{"compound": "α-quartz SiO₂", "system": "sulfur incorporated on the oxygen sublattice next to a copper interstitial defect, charge 0, spin 1/2, about C1 symmetry, nucleus: S with 2 Si at 2.04 to 2.42 Å and 1 Cu at 2.22 Å, part of the defect, 2.22 Å from the atom with the most spin", "method": "HSE", "remark": "this charge is never the stable one; the isotropic part lacks core polarization", "³³S hfcc a_iso [MHz]": 77.0, "b(³³S) [A∥ = a + 2b] [MHz]": 23.7}